DFT results

r2SCAN predicts that the (0001) facet of Bi₄CdSe₇ (#164) has an adsorption energy of the undissociated H₂ molecule with the r²SCAN meta-GGA of -0.05 eV.
r2SCAN predicts that YMn₄Si₂ (#65) has a total magnetic moment per atom of 0.00 Bohr magnetons per atom.
HSE06+D3 gives Sn₄S₅ (#87) a calculated band gap of 0.00 eV.
PBEsol gives SnGe₂Si (#122) a total magnetic moment per atom of 0.00 Bohr magnetons per atom.
r2SCAN+rVV10 predicts that Ba₃Si₂B₆O₁₆ (#2) has a density ρ of 4.29 g/cm^3, a decomposition energy (negative if stable) of -18 meV per atom and an E_coh of 6.71 eV per atom.
r2SCAN+rVV10 predicts that Ag3SbTe3 (Pnma) has a cell volume per atom of 28.5 Å³ per atom.
r2SCAN predicts that Cu2GeSeS2 (Imm2) has a cell volume per atom of 19.3 Å³ per atom.
r2SCAN+rVV10 gives HfNi₃ (#59) a shear modulus of 78 GPa and a Young's modulus E of 208 GPa.
r2SCAN predicts that the (010) surface of Ti5TaC5 (C2/m) has an E_vac − EF of 3.84 eV.
Experiment gives FeTe2 (frohbergite, Pnnm) a density of 8.094 g/cm³ (X-ray). LAK predicts that FeTe₂ (iron ditelluride) (#58) has a density ρ of 6.20 g/cm^3 and a density of states at the Fermi energy of 0.12 per eV per atom.
r2SCAN predicts that LaMgCu₂ (#194) has a surface energy of the most stable facet and termination of 0.65 J m-2 and a work function of the most stable termination of the lowest-energy surface of 2.42 eV.
HSE06 gives GaAl₇O₁₂ (#148) a calculated band gap of 7.41 eV.